r²SCAN gives Er₃NiGa₃Si₂ (P6̄2m, no. 189) a calculated density of 8.44 g/cm³, a formation energy with respect to competing phases of 69 meV/atom and a total density of states (TDOS) at EF of 0.40 per eV per atom.
LAK gives ordered Na₀.₅Li₂.₅P (R3̄m, no. 166) a calculated density of 1.78 g/cm³ and a formation energy with respect to competing phases of 49 meV/atom.
GGA-PBE gives MnHfTiO5 (Cmc21) a calculated density of 5.79 g/cm³ and a cohesive energy of 6.66 eV per atom.
GGA-PBE gives Ba2LaSc3O8 (P4mm) a calculated density of 5.26 g/cm³ and a cohesive energy of 6.44 eV per atom.
r2SCAN+rVV10 gives Cs₄ZnSbCl₃ (P4/nmm, no. 129) a calculated density of 3.92 g/cm³, a formation energy with respect to competing phases of 51 meV/atom, a cohesive energy of 2.96 eV per atom and a total density of states (TDOS) at EF of 0.05 per eV per atom.
r²SCAN gives beta-SnSe (Cmcm, no. 63) a calculated density of 6.00 g/cm³, a formation energy with respect to competing phases of 25 meV/atom and a cohesive energy of 3.32 eV per atom. Experiment gives SnSe (Pnma) a cohesive energy of 619 kJ/mol (heats of formation). Experiment gives SnSe (orthorhombic, Pnma) a density of 6.18 g/cm³.
r²SCAN predicts that Na2RuTaO6 (P21/c) has a calculated density of 6.29 g/cm³ and a formation energy with respect to competing phases of 20 meV/atom.
r²SCAN gives Y₂MnCrO₆ (P2₁/c, no. 14) a calculated density of 5.73 g/cm³, a formation energy with respect to competing phases of 24 meV/atom and a cohesive energy of 6.30 eV per atom.